formula & space group & case & functional & remark & mean electron effective mass [electron masses] & experimental value \\
\hline
Sc$_3$In$_2$GaN$_6$ & #10 & - & PBE & - & 0.51 & - \\
InSbSe$_3$ & #160 & - & rVV10 & - & 0.25 & - \\
Ca$_4$HfSn$_3$O$_{12}$ & #2 & - & LDA & - & 0.47 & - \\
β-GaSe & P63/mmc & - & LDA (VWN) & - & 0.09 & electron mass = 1.6 m_e (hexagonal, along c) \\
WMoSe3Te & C2/m & - & r2SCAN & - & 0.56 & - \\
AsPTe$_3$ & #12 & nanosheet, 2-layer-thick film & r2SCAN & - & 0.09 & - \\
Cd3HgTe2S2 & Cm & - & LAK & - & 0.09 & - \\
ScIn$_2$Al$_2$GaN$_6$ & #8 & - & PBE & - & 0.21 & - \\
Sn3GeSi4C8 & R3m & - & PBEsol+D3 & - & 0.31 & - \\
In$_3$GaSe$_2$S$_2$ & #6 & - & r²SCAN+D3(BJ) & - & 0.17 & - \\
GeAsSe & #52 & - & r²SCAN+D3(BJ) & doubtful & 0.69 & - \\
Mg$_6$TeSe$_5$ & #157 & - & LDA & - & 0.17 & - \\